Computed values

compound	space group	case	theory	remark	minimum stable charge [e]
C	Fd-3m	As on C's site next to P on C's site	HSE06 hybrid DFT	As_C–P_C(-1) is lower with its parts further apart; shallow levels aren't counted	-1